DFT results

V_O–2H complex near the interface of SiO₂ on the polar GaN faces, 1.4 Å into the amorphous SiO2 from interface 2, the N face, (000-1), of GaN against SiO2 | r²SCAN (remark: one site in one model; includes a wider rearrangement of the stack; the passivant doesn't stay bonded at the defect; a nearby site is lower; a lower state of another sort isn't counted; not checked against measurements) | binding energy (positive if bound) relative to 2 separate atoms of interstitial H 3.9 Å into the amorphous SiO2 (Fermi level at the VBM of GaN) -3.64 eV